First-principles data

According to r²SCAN+rVV10, a surface Ru atom (bonded to 9 Ru, and to O of the adsorbate; 1.2 Å below the adsorbate-free surface's top heavy atom; one of 2 alike) beside reacted O3 (split into O (on Ru) and O2 (on Ru)) on Ru(0001) with one hcp-bound O atom per four top-layer Ru atoms (2×2 periodicity) (coverage 0.99 per nm²) (remark: other products may be lower) has a minimum bond distance r_min(Ru–Ru) of 2.57 Å, a largest bonded Ru–Ru distance of 2.73 Å and a Ru–O bond length to the adsorbate of 1.97 Å.